Computed values

the elementary step RhCl(CO)* + * → Rh(CO)* + Cl* on Rh(211) was studied in optB88-vdW//rev-vdW-DF2 (remark: the same calculation in rev-vdW-DF2 missed its lab check), where its activation barrier from the adsorbed reactant equals 0.15 eV.
Within LAK with a full core hole on r2SCAN geometries, an O atom (neighbours Ga at 1.89 Å (which has 4 O), Ga at 1.96 Å (4 O), Ga at 2.01 Å (4 O); 1.77 Å from the defect) at an O vacancy (charge +2; the missing O was bonded to 2 Ga and 1 Zn; nearest metals Ga at 1.8 Å, Ga at 2.0 Å, Zn at 2.3 Å, Zn at 3.0 Å and Zn at 3.7 Å) in low-density amorphous InGaZnO$_{4}$ (5.24 g/cm³) (convolved with a 1 eV broadening function, energies calibrated on the observed peak of ZnO) (remark: not checked against measurements; a learned potential made the glass; includes a lasting rearrangement of the glass) is found to have a peak cross-section of the O K-edge absorption (the only peak) of 1.43 Mb.
Within ωB97M-V//ωB97X-D3(BJ), gaseous SeMe⁻ (anion of: methylselenium) is found to have a ground-state spin multiplicity of 1.
A surface Hf atom (bonded to 6 O, and to C of the adsorbate; 0.8 Å below the adsorbate-free surface's top heavy atom) beside intact adsorbed AlEt3 on pristine ($\bar{1}$11) facet of m-HfO$_{2}$ (surface coverage 0.76 nm⁻²) was studied in r2SCAN ΔSCF on r2SCAN+rVV10 geometries (remark: its lab check passed, but had no case like this; its calibration, in a metal, may not carry over; less sure for a transition metal in a compound), where its core-level Hf 4f7/2 binding energy (from the vacuum level of the adsorbate-free surface, calibrated to one measured line) equals 21.61 eV.
Within HSE06 + transition-state theory with r2SCAN prefactors, H interstitial in amorphous In-Ga-Zn-O (In:Ga:Zn = 3:2:1) (realization no. 6 of the 174-atom cell) (remark: a learned potential made the glass; the activation energy is too high, to judge by measurements) is found to have a log10 of the defect's diffusivity in cm²/s (charge +1, at 100 °C) of -17.9, a log10 of the defect's diffusivity in cm²/s (charge +1, at 200 °C) of -14.4, a log10 of the defect's diffusivity in cm²/s (charge +1, at 300 °C) of -12.2 and a log10 of the defect's diffusivity in cm²/s (charge +1, at 400 °C) of -10.6.
polar Pca2₁ HfO$_{2}$ with cation-site fractions of 3.12% Al and 3.12% Nb (stress-free boundary conditions, one quasirandom Hf$_{30}$AlNbO$_{64}$ simulation cell, whole-cell polarization switching that swaps polar and spacer layers) was studied in PBEsol (remark: not checked against measurements), where its switching barrier equals 66.0 meV per formula unit, its energy of the reversed state relative to the start, with the dopants left in place equals -1.8 meV per formula unit and its spontaneous polarization (half the charge switched along c) equals 52.3 μC/cm².
the aqueous cleavage of the Si-H bond of Si-H on the dimer of a nine-atom cage cut from Si(100) and capped with H (a cluster model of silicon) by HF2⁻ (microsolvated by 3 extra waters, 1 mol/L etchant, direct reaction without forming an adduct, not the most favorable path found) was studied in r2SCAN-D4/SMD//B3LYP-D4 (remark: this method missed its lab check), where its Gibbs energy barrier at 25 °C (largest rise from the reactants or any minimum reached first) equals 110.6 kJ/mol.
Within scalar-relativistic LDA, a pair of neutral Rb and Ba atoms in vacuum (lowest electronic state found, relative to the separated-atom limit) (remark: not checked against measurements) is found to have an interaction energy (1.4 Å apart) of 66.13 eV, an interaction energy (1.5 Å apart) of 47.68 eV, an interaction energy (1.6 Å apart) of 34.28 eV, an interaction energy (1.8 Å apart) of 18.12 eV, an interaction energy (2 Å apart) of 9.749 eV and an interaction energy (2.2 Å apart) of 5.254 eV.
The reaction [CH3O3S]* + Ru(tmm)(CO)3 → [CH3O3S]Ru(tmm)(CO)2* + CO (Ru(tmm)(CO)3 = tricarbonyl(trimethylenemethane)ruthenium) at a full inhibitor layer of methanesulfonic acid (bound by MeSO3H + NH2* → CH3SO3* + NH3; 3.4 per nm²) on a-Si$_{3}$N$_{4}$ surface bearing 4.3 NH$_{2}$ groups and 4.3 NH groups per nm² (1.16 nm² surface unit cell) was studied in rev-vdW-DF2//r2SCAN+rVV10 (remark: not checked against measurements; an unconfirmed saddle; its edge-sharing tetrahedra may be unusually reactive; one patch of a glass that a learned potential made; the slab has a lower form), where its transition-state energy (relative to the separated reactants) equals 1.36 eV and its activation barrier (from the adsorbed state) equals 1.90 eV.
Within r2SCAN-D4//ωB97X-D3(BJ), the CCl$_{2}$I + Cl⁻ channel of DEA to gaseous CCl$_{3}$I (remark: not checked against measurements) is found to have a thermochemical threshold energy at 0 K of -0.90 eV.
Cl on N's site in h-BN (P63/mmc) was studied in DD-RSH-CAM (remark: a charge may not be stable), where its transition level above valence band (+2/+1) equals 2.90 eV, its transition level below conduction band (+2/+1) equals 3.83 eV, its transition level above valence band (+1/0) equals 3.10 eV and its transition level below conduction band (+1/0) equals 3.63 eV.
a shorted FeCAP made of (111)-oriented Pca21 Hf$_{0.5}$Zr$_{0.5}$O$_{2}$ and Ru(0001) electrodes (6 cation planes thick, ordered alloy, hcp Ru strained to fit the film, abrupt single-domain model, polarization counted from cubic fluorite, with 1 O removed for each outermost cation at its top interface, polarized toward the top interface) was studied in PBEsol on r2SCAN+rVV10 geometries (remark: not checked against measurements), where its out-of-plane electric field in the film (negative if it opposes the polarization) equals -1.6 MV/cm.
FeB-type YNi (crystal structure from r²SCAN, cell edges b, c, a in order of increasing length) was studied in r2SCAN + SOC + Boltzmann transport with a constant mean free path (remark: not checked against measurements), where its transverse orbital magnetoresistance Δρ/ρ (averaged over three axes, with field times mean free path at 100 T nm) equals 2.4 %, its transverse orbital magnetoresistance Δρ/ρ (averaged over three axes, with field times mean free path at 1000 T nm) equals 52 %, its longitudinal orbital magnetoresistance Δρ/ρ (averaged over three axes, with field times mean free path at 100 T nm) equals 0.70 % and its longitudinal orbital magnetoresistance Δρ/ρ (averaged over three axes, with field times mean free path at 1000 T nm) equals 14 %.
the gas-phase dissociative ionization e⁻ + YCl2(NCO) → YCl2 + NCO⁺ + 2 e⁻ was studied in ωB97M-V//ωB97X-D3(BJ) (remark: not checked against measurements), where its thermochemical threshold energy at 0 K equals 17.00 eV.
Within r2SCAN+rVV10, tetrakis(dimethylamido)zirconium adsorbed on a full inhibitor layer of acetylacetone (enol) (bound by Hacac → C5H7O2* + ½ H2; 2.7 per nm²) on clean W(110) (1.48 nm² surface unit cell) (remark: not checked against measurements) is found to have a molecular adsorption energy (negative if bound) of -0.79 eV.
atomic F adsorbed on Si-terminated C54-TiSi2(111) precovered with 17.6 Si per nm² (1.36 nm² cell) was studied in rev-vdW-DF2 (remark: the surface itself rearranges; the layer rearranges into a lower form than its reference; the layer has a lower arrangement that the search missed; the search may have missed a lower arrangement of the layer), where its shortest bond from adsorbate F to surface Si equals 1.63 Å.
gaseous Zn(Me-amd)2⁺ (doublet, cation of: bis(N,N'-dimethylacetamidinato)zinc) was studied in ωB97X-D3(BJ), where its shortest Zn-N distance (center to ligand) equals 1.980 Å, its longest Zn-N distance (center to ligand) equals 2.130 Å, its smallest N-Zn-N angle equals 61 degrees and its largest N-Zn-N angle equals 136 degrees.
S substituting for Al at the Σ9 (221)[1-10] symmetric tilt grain boundary in CsCl-type NiAl (substituting for Al 0.2 Å from the boundary plane, one solute atom per 0.74 nm²) was studied in r2SCAN (remark: not checked against measurements), where its segregation energy from a substitutional site in bulk NiAl (negative if bound) equals -1.67 eV.
Within PBE0-D3(BJ)//ωB97X-D3(BJ), gaseous RuOF4 (name: tetrafluorooxoruthenium) (remark: not checked against measurements) is found to have a vertical ionization energy of 12.03 eV, an adiabatic ionization energy of 11.84 eV and a vertical electron affinity of 3.37 eV.
Within RPBE//r2SCAN+rVV10, the reaction O-AlEt2* + H2O → O-AlEt(OH)* + C2H6 (co-reactant's ligand exchange; following O-H* + AlEt3 → O-AlEt2* + C2H6; the grafted Al is bonded to one O and one OH of the surface) on α-cristobalite SiO$_{2}$(101) with 4.9 Q3 silanols (single Si-OH) per nm² (surface cell area 1.63 nm²) (remark: r2SCAN+rVV10 missed its lab check on barriers) is found to have an activation barrier (from the adsorbed state) of 0.71 eV, a transition-state energy (relative to the separated reactants) of 0.07 eV and a reverse barrier (from the adsorbed products) of 1.25 eV.
Within r2SCAN ΔSCF on r2SCAN+rVV10 geometries, a Ga atom (bonded to 3 C, and to O of the surface) of intact adsorbed GaEt3 on O/TiN(111) (1 ML in bulk-continuation N sites, 1/3 of the O present as OH) (surface coverage 1.08 nm⁻²) (remark: not checked against measurements; an idealized termination) is found to have an initial-state part of the Ga 2p3/2 shift (relative to Ga bonded to 3 C in gaseous GaEt3, after adding the adsorbate-free surface's work function) of -1.12 eV.
Within PBEsol on HSE06 geometries, Cu on Si's site in zinc-blende SiGe (F-43m) (an ordered alloy, charge 0, spin 1/2, about Cs symmetry, nucleus: Si with 4 Ge at 2.40 to 2.41 Å, 5.99 Å from the atom with the most spin) (remark: not the lowest state that a search found; not HSE06's ground state; probably depends on the cell's size; a mean over unlike nuclei or directions; sensitive to the k-mesh; rough, as it's sensitive to the k-mesh; the isotropic part lacks core polarization) is found to have an isotropic ²⁹Si hyperfine coupling a of -18.6 MHz and an axial ²⁹Si hyperfine coupling b (A∥ = a + 2b) of -4.67 MHz.
Within rev-vdW-DF2//r2SCAN+rVV10, the reaction In(CH3)3(g) + H* → In(CH3)2* + CH4(g) (exchange with a surface group; the molecule's C atom bonds to the surface group's H atom, and the rest of the molecule stays on the surface) at a surface Al atom on H-passivated AlN(0001) (3/4 ML H, 1.00 nm² supercell) (remark: not checked against measurements; other bonds change too) is found to have a reaction energy (from the separated reactants to the separated products) of -2.97 eV.
aqueous-phase Si–H scission of Si(OH)F$_{2}$-H by the HF$_{2}$⁻ ion (extra explicit waters: 3, etchant: 1 M, mechanism: associative) was studied in DLPNO-CCSD(T)/CBS//B3LYP-D4 plus ωB97M-V/SMD solvation (remark: this method missed its lab check), where its Gibbs energy of the reactant complex relative to the separated reactants (25 °C) equals 20.1 kJ/mol, its Gibbs energy of the first intermediate relative to the separated reactants (adduct, 25 °C) equals -7.2 kJ/mol, its Gibbs energy of the second transition state relative to the separated reactants (Si-F forms and H transfer, 25 °C) equals 40.6 kJ/mol, its Gibbs energy of the second intermediate relative to the separated reactants (adduct, 25 °C) equals 38.1 kJ/mol, its Gibbs energy of the third transition state relative to the separated reactants (Si-H breaks and H transfer, 25 °C) equals 48.6 kJ/mol and its Gibbs energy of the product complex relative to the separated reactants (25 °C) equals -114.9 kJ/mol.